Within r²SCAN, Y2AuB2 (space group #65) is found to have a reflectance (450 nm) of 38 %, a reflectance (550 nm) of 38 %, a reflectance (633 nm) of 48 % and a reflectance (650 nm) of 51 %.